Calculations on formation of the Br⁺ fragment ion from gaseous SiBrI⁺ by neutral loss of SiI with ωB97M-V//ωB97X-D3(BJ) (remark: not checked against measurements) yield a dissociation energy at 0 K of 6.34 eV.

With ωB97M-V//ωB97X-D3(BJ), we obtain for the gas-phase dissociation Si(nBu)Cl2⁻ → Si(nBu)Cl + Cl⁻ (remark: not checked against measurements) a dissociation energy at 0 K of 2.00 eV.

Calculations on formation of the H⁺ fragment ion from gaseous BHBr⁺ by neutral loss of BBr with ωB97M-V//ωB97X-D3(BJ) (remark: not checked against measurements) yield a dissociation energy at 0 K of 8.79 eV.

Calculations on the SnH₂ + CO⁺ product channel in the gas-phase dissociation of SnH₂(CO)⁺ with ωB97M-V//ωB97X-D3(BJ) (remark: not checked against measurements) yield a dissociation energy at 0 K of 6.45 eV.

With ωB97M-V//ωB97X-D3(BJ), we obtain for gas-phase elimination of an atomic bromine anion from FeBr₂⁻ to leave FeBr (remark: not checked against measurements; a ground state's spin is unsure) a dissociation energy at 0 K of 3.17 eV.

With ωB97M-V//ωB97X-D3(BJ), we obtain for the unimolecular decomposition of the free GeH₃Br cation to H + GeH₂Br⁺ (remark: not checked against measurements) a dissociation energy at 0 K of 1.14 eV.

Calculations on the unimolecular decomposition of the free GeO(OH)₂ cation to O + Ge(OH)₂⁺ with ωB97M-V//ωB97X-D3(BJ) (remark: not checked against measurements) yield a dissociation energy at 0 K of 2.89 eV.

With ωB97M-V//ωB97X-D3(BJ), we obtain for the gas-phase dissociation MoOCl(OtBu)⁻ → MoCl(OtBu)⁻ + O (remark: not checked against measurements) a dissociation energy at 0 K of 6.81 eV.

With ωB97M-V//ωB97X-D3(BJ), we obtain for the gas-phase dissociation P2⁻ → P⁻ + P (parent molecule: diphosphorus) (remark: not checked against measurements) a dissociation energy at 0 K of 4.86 eV.

Calculations on the gas-phase dissociation Rh(NH2)2⁺ → Rh(NH2)⁺ + NH2 with ωB97M-V//ωB97X-D3(BJ) (remark: not checked against measurements; a ground state's spin is unsure; spin-contaminated) yield a dissociation energy at 0 K of 2.50 eV.

Calculations on gas-phase elimination of an atomic hydrogen anion from YH₂(OH)⁻ to leave YH(OH) with ωB97M-V//ωB97X-D3(BJ) (remark: not checked against measurements) yield a dissociation energy at 0 K of 2.86 eV.

With ωB97M-V//ωB97X-D3(BJ), we obtain for the dissociation of InOI⁻ into InI⁻ and O in the gas phase (remark: not checked against measurements) a dissociation energy at 0 K of 3.70 eV.